Simulation summary

## PtNi5 (space group Pmmm), (1 1 0) surface plane, 8.4 Å thick
PBE results
N(E) within ~0.2 eV of EF: 1.714 states/eV per atom
spin polarisation of the electronic states near the Fermi level: -80.40 %
maximum site-projected spin moment: 0.738 μ_B